{"compound": "InGaZnO4 in a low-density amorphous state at 5.53 g/cm³", "system": "Zn atom (bonded to 4 O at 1.94 to 2.07 Å), no defects, quench #6", "method": "LAK on r²SCAN geometries", "remark": "such values missed their lab check; a learned potential made the glass", "zinc-67 quadrupolar coupling C_Q [MHz]": -22.3}